At the r2SCAN level, O_i in a-InGaZnO$_{4}$ (at a site where it rests at charge 0 as a peroxide ion, with O bonded to In at 2.16 Å, In at 2.40 Å, and O bonded to Ga at 1.86 Å, In at 2.24 Å, Fermi level at the conduction band minimum, against ½O2) (remark: a learned potential made the glass; not checked against measurements, and a related check on crystals missed; a single hole may be bound too weakly; one site in one model) shows a defect formation energy, q = -1 of -0.41 eV.